{"formula": "AlGaN2", "sg": "#31", "xc": "PBE", "volume [Å³/atom]": 11.2}
{"formula": "CoAgAl", "sg": "F-43m", "xc": "EAM (force field)", "remark": "not the ground state; without LO-TO splitting", "top optical phonon [cm-1]": 239}
{"formula": "Hg2Na2CS", "sg": "#187", "xc": "r2SCAN", "calculated band gap [eV]": 0.00}
{"formula": "alpha-germanium nitride", "xc": "PET-MAD-S 1.6+D3(BJ) (machine-learned potential)", "volume [Å³/atom]": 12.3}